First-principles data

crystal	space group	measured	method	superconducting temperature by isotropic Eliashberg theory [K]
H5Y2	P4/mmm	-	isotropic Eliashberg theory in PBEsol	0.0
C3PdSr	P6/mmm	-	isotropic Eliashberg theory in PBEsol	0.2
RaMg	Pm-3m	-	isotropic Eliashberg theory in PBEsol	0.0
ZrTiN2	R-3m	-	isotropic Eliashberg theory in PBEsol	9.0
BeLaSi	P63/mmc	-	isotropic Eliashberg theory in PBEsol	3.9
AlScSi	Cmcm	-	isotropic Eliashberg theory in PBEsol	0.0
LiScSi	P4/nmm	-	isotropic Eliashberg theory in PBEsol	0.0
Hf6Pb2Ru	P-62m	-	isotropic Eliashberg theory in PBEsol	2.5
Ba2Bi2Sb	Imm2	-	isotropic Eliashberg theory in PBEsol	4.8
HfSiTe	P4/nmm	-	isotropic Eliashberg theory in PBEsol	0.0
Mo3Tc	Fm-3m	Mo3Tc (A15, Pm-3n): superconducting temperature 15 K	isotropic Eliashberg theory in PBEsol	20.2
Y2GeSi2	Immm	-	isotropic Eliashberg theory in r2SCAN	0.0
Pb6S7Tl	R-3	-	isotropic Eliashberg theory in PBEsol	3.3
PdSbTi6	Pm-3	-	isotropic Eliashberg theory in PBEsol	1.8
LiBa2Cd	Fm-3m	-	isotropic Eliashberg theory in PBEsol	0.6
SrRu2Sb2	I4/mmm	-	isotropic Eliashberg theory in PBEsol	0.0
BaCuS4	P4/m	-	isotropic Eliashberg theory in PBEsol	0.0
La2Th	P-3m1	-	isotropic Eliashberg theory in PBEsol	10.5
BaCa	Pm-3m	-	isotropic Eliashberg theory in PBEsol	0.1
C2NTh2	C2/m	-	isotropic Eliashberg theory in PBEsol	0.7
MgCuSn	F-43m	-	isotropic Eliashberg theory in PBEsol	0.0
AlCCa2Co2	Immm	-	isotropic Eliashberg theory in PBEsol	8.9
BLaNRu	P4/nmm	-	isotropic Eliashberg theory in PBEsol	4.3
YSbTe	P4/nmm	-	isotropic Eliashberg theory in PBEsol	0.2
B2GeNb2	P-6m2	-	isotropic Eliashberg theory in PBEsol	0.2
Hg3Tl	Pm-3m	-	isotropic Eliashberg theory in PBEsol	2.4
SrIr2GeAs	I4mm	-	isotropic Eliashberg theory in PBEsol	0.4
AlO2Pd	R-3m	-	isotropic Eliashberg theory in PBEsol	0.0
AlIrLiSc	F-43m	-	isotropic Eliashberg theory in PBEsol	0.4
Ba2Br2CuS2	I4/mmm	-	isotropic Eliashberg theory in PBEsol	0.0
CoMoNb	Fmmm	-	isotropic Eliashberg theory in PBEsol	5.0
AgBe4Li	F-43m	-	isotropic Eliashberg theory in PBEsol	0.0